Simulation summary

Q: What does r2SCAN give for BaSrMgWO6 in F-43m?
A: The electron Fröhlich parameter α_e is 3.58, the electron polaron binding energy is 237 meV, the electron effective mass including polaronic renormalisation is 3.3 m0, the valence-band Fröhlich constant is 4.42, the hole polaron stabilization energy is 296 meV and the hole polaron effective mass is 6.7 m0.

Task: estimate the r2SCAN result for Sr5V3O12Cl in P63/m.
Answer: electron Fröhlich parameter α_e 13.8 and average longitudinal optical (LO) phonon energy 42 meV

Q: What does r2SCAN give for ZnTi(SO4)3 in R3c, #161?
A: The electron Fröhlich parameter α_e is 6.82, the valence-band Fröhlich constant is 14.0 and the average longitudinal optical (LO) phonon energy is 79 meV.

Q: What does r2SCAN give for Ba2LaNbO6 in C2/m, #12?
A: The electron Fröhlich parameter α_e is 2.98, the electron polaron binding energy is 203 meV, the electron effective mass including polaronic renormalisation is 1.9 m0 and the average longitudinal optical (LO) phonon energy is 65 meV.